Crystal; Symmetry; Case; Functional; Remark; Result
monolayer H-terminated Si(110) (one H per top Si atom) after uptake of a further 3.2 H atoms per nm²; -; 1.25 nm² surface cell; r²SCAN+rVV10; "a rebuilt layer, which a real surface needn't reach; from a provisional projection"; "baseline mean ICOHP per surviving Si–Si back bond, prior to modification, surface Si that goes on to bond 1 added H -5.54 eV; mean ICOHP per intact Si–Si back bond in the modified surface, surface Si carrying 1 added H -5.59 eV"
polar Pca2₁ Hf0.5Zr0.5O2 containing Sm on 12.5% of cation sites together with compensating O-site vacancies on 3.12% of O sites; -; cell and ions relaxed to zero stress, single Hf14Zr14Sm4O62 SQS cell, single-domain state, 1 along the long axis, 3 along P measured from the fluorite phase; DFT-LDA; "not checked against measurements; the polar phase is strongly distorted; functionals disagree widely"; "piezo coefficient d33 2.7 pm/V; substrate-clamped piezoelectric response d33,f along c 2.72 pm/V"
bulk cubic (Fm-3m) HfO2; -; -; PBEsol on r²SCAN+rVV10 geometries; not checked against measurements; excess energy over the monoclinic bulk crystal (space group P21/c) 203.4 meV per cation
low-density a-InGaZnO4 (ρ = 5.24 g/cm³); -; O atom (bonded to 2 Ga and 1 Zn at 1.87 to 2.02 Å), quenched sample no. 4, free of defects; LAK on r²SCAN geometries; "such values missed their lab check; a learned potential made the glass"; electric quadrupole coupling constant C_Q of the O-17 nucleus 4.00 MHz
AlH(CH3)* on Al/Sc-terminated Al3Sc(111) precovered with 16.4 Al*/nm²; -; surface cell area 1.16 nm²; RPBE//rev-vdW-DF2; "the same calculation in rev-vdW-DF2 missed its lab check on clean surfaces; the surface itself rearranges; an adsorbed state may be short-lived"; "ΔEf vs. Al(s) and CH4(g) 0.63 eV; adsorption energy relative to that on the clean surface (positive = destabilized) 0.57 eV"
alpha-cristobalite SiO2 (101) surface, single silanol coverage 4.9 /nm²; -; reaction O-H* + Sb(OEt)3 → O-Sb(OEt)2* + EtOH (first ligand exchange), 1.63 nm² surface cell; ωB97M-V//r²SCAN+rVV10; "r2SCAN+rVV10 missed its lab check on barriers; a lower path may exist"; "transition-state energy relative to the adsorbed state 0.65 eV; transition state energy with respect to the isolated reactants -0.67 eV; Eb,rev referenced to the adsorbed products 0.97 eV; effective energy barrier including the desorption step (largest climb from any state to any later state) 0.86 eV"
Ru (0001), bare; -; "reaction HfCp(NMe2)3 → Hf(C5H5)(NMe2)2* + NMe2* (HfCp(NMe2)3 = (cyclopentadienyl)tris(dimethylamido)hafnium) at a full inhibitor layer of 1,2,4-triazole (bound by triazole → C2H3N3*; 3.8 per nm²), less one molecule per cell,, 1.57 nm² surface unit cell, gas-phase pressure of 10 Pa"; transition-state theory on rev-vdW-DF2//r²SCAN+rVV10; "not checked against measurements; an unconfirmed saddle; the product can fall back, so it assumes a further step that takes 1 s; with estimated vibrations"; "lg(r_net / s⁻¹) per site, competing pathways excluded, T = 150 °C -10.8; lg(r_net / s⁻¹) per site, competing pathways excluded, T = 250 °C -12.7; lg(r_net / s⁻¹) per site, competing pathways excluded, T = 350 °C -13.9"
orthorhombic HfO4Zr; Cmmm; Sc on the Hf site (Sc_Hf); r²SCAN with HSE06 band edges + a polaron self-interaction correction; "less sure for a partly filled d or f shell; the host's gap may be too narrow; this method missed its lab check"; "trap level Et − Ev (-/0) 0.62 eV; trap depth Ec − Et (-/0) 4.68 eV"
wurtzite Al0.83Sc0.17N with compensating vacancies on 2.08% of the cation sites and compensating vacancies on 2.08% of the N sites; -; stress-free, one quasi-random Al39Sc8N47 cell; HSE06 hybrid DFT; the same calculation in r2SCAN+rVV10 missed its lab check; "high-frequency dielectric constant perpendicular to the c axis 4.48; electronic dielectric constant along [0001] 4.67"
the reaction Si3H8* → SiH3SiH2SiH2* + H* on Si/Ti-terminated C54-TiSi2(131) (axes a < b < c); -; -; harmonic transition-state theory on r²SCAN+rVV10//rev-vdW-DF2; "the same calculation in rev-vdW-DF2 missed its lab check on barriers; a bond is so stretched that an adsorbate may be little more than its pieces; it probably has a faster way to split"; log10(k_rev/s⁻¹) at 300 °C, per site at unit coverages 6.8
bixbyite-structure In2O3(111) fluorinated to 3.4 F per nm²; -; reaction In* + 3 F* + H(Me2amd)(g) → In vacancy + InF2(Me2amd)(g) + HF(g) (Me2amd = N,N'-dimethylacetamidinate) at a top In atom (originally bonded to 3 O and 3 F), 1.78 nm² surface cell; r²SCAN+rVV10; this method missed its lab check on which materials etch; overall reaction energy, normalized per atom removed 5.88 eV
bare W(110) versus amorphous Si3N4 with 4.3 NH2 and 4.3 NH per nm²; -; "initial uptake of Mo(CO)6 after the inhibitor isopropanol (100 Pa; a layer with a one-molecule gap in each cell wherever it stays), precursor at 10 Pa"; transition-state theory on optB88-vdW//r²SCAN+rVV10 (no better than guessing on published processes); "r2SCAN+rVV10 missed its lab check on sticking probabilities; first steps on ideal surfaces, not a film's selectivity; one patch of a glass that a learned potential made; the slab has a lower form; this approach missed its lab check on selectivity; uptake on Si3N4 is rough; uptake on W(110) is rough"; "log10 of the ratio of the uptake rate on W(110) to that on Si3N4 at 150 °C 0.7; log10 of the ratio of the uptake rate on W(110) to that on Si3N4 at 250 °C 0.2; log10 of the ratio of the uptake rate on W(110) to that on Si3N4 at 350 °C -0.1"
bond scission of adsorbed CCHC(C)O that gives CCC(C)O* and H* on molybdenum (321); -; -; r²SCAN+rVV10//rev-vdW-DF2; not checked against measurements; ΔEr (each adsorbed species calculated separately) -0.06 eV
Cu (111), bare; -; "reaction HfCp(NMe2)3 → C11H22HfN3* + H* (by C-H scission; HfCp(NMe2)3 = (cyclopentadienyl)tris(dimethylamido)hafnium) at a full inhibitor layer of pivalic acid (bound by tBuCOOH → C5H9O2* + ½ H2; 3.4 per nm²), less one molecule per cell,, 1.48 nm² supercell"; rev-vdW-DF2//r²SCAN+rVV10; "not checked against measurements; an unconfirmed saddle; the inhibitors move aside, over an unknown barrier"; "TS energy relative to separated reactants 0.73 eV; ΔE‡ (from the adsorbed state) 1.66 eV; ETS(inhibited) − ETS(uninhibited), each at its best site 1.08 eV"
Br-adsorbed NiSi(010) (0.9 atoms/nm² on the bare surface, Pnma setting with b shortest); -; 1.13 nm² surface cell; r²SCAN+rVV10; the starting surface has a lower form; "Bader charge state (average net charge) of newly added Br attached to 1 Si -0.69 e; average Br–Si distance for added Br with 1 bonded Si neighbours 2.266 Å"
clean RuAl(110); -; "Si atom (in C2H6Si; bonded to 2 C, and to 2 Ru of the surface) of reacted SiHMe3 (split into C2H6Si (on Ru), H (on Ru) and CH3 (on Ru)), surface concentration Γ = 1.00 nm⁻²"; r²SCAN ΔSCF on r²SCAN+rVV10 geometries; "not checked against measurements; other products may be lower"; "core-level Si 2p3/2 binding-energy shift (relative to Si bonded to H and 3 C in gaseous SiHMe3, after adding the adsorbate-free surface's work function) -1.87 eV; initial-state part of the Si 2p3/2 shift (relative to Si bonded to H and 3 C in gaseous SiHMe3, after adding the adsorbate-free surface's work function) 1.14 eV; final-state (screening) part of the Si 2p3/2 shift (relative to Si bonded to H and 3 C in gaseous SiHMe3, after adding the adsorbate-free surface's work function) -3.01 eV"